Formula	Space group	Theory	Remark	Result
cerium(III) zirconate (Ce₂Zr₂O₇)	Fd3̄m	DFT-r2SCAN	the magnetic order is undecided	magnetic moment per atom 0.18 μB/atom
In₂Se₃Zr	P2₁/m	r²SCAN+rVV10	-	V/N 27.1 A^3/atom